Computed values

We ran r2SCAN ΔSCF on r2SCAN+rVV10 geometries on a Sn atom (in C4H12N2Sn; bonded to 2 N, and to N of the surface) of reacted Sn(NMe2)4 (split into C4H12N2Sn (on Al and N), C2H6N (on Al and N) and C2H6N (on Al)) on clean AlN(10-10) surface (coverage 0.59 per nm²) (remark: not checked against measurements; other products may be lower) and found that its Sn 3d5/2 core-level binding-energy shift relative to Sn with 4 N neighbours in gaseous TDMASn is -1.31 eV, its initial-state part of the Sn 3d5/2 shift (relative to Sn bonded to 4 N in gaseous Sn(NMe2)4) is -0.14 eV and its final-state (screening) part of the Sn 3d5/2 shift (relative to Sn bonded to 4 N in gaseous Sn(NMe2)4) is -1.17 eV.
We ran r2SCAN ΔSCF on r2SCAN+rVV10 geometries on a Sn atom (in Br3Sn; bonded to 3 Br, and to 2 O of the surface) of the adsorbed product of the step O-H* + SnBr4 → O-SnBr3* + HBr on hydroxyl-terminated wurtzite ZnO(0001) with bridging OH at a surface density of 5.6 nm⁻² (coverage 0.92 per nm²) (remark: not checked against measurements; the slab has an unscreened polarization field; the product may have lower forms; less sure, as electrons probably drifted into a level that the hole pulls down) and found that its ΔEB(Sn 3d5/2) relative to Sn bound to 4 Br in SnBr4(g) is -4.31 eV and its final-state effect on the Sn 3d5/2 core-electron binding energy shift from Sn bonded to 4 Br in gaseous SnBr4 is -1.18 eV.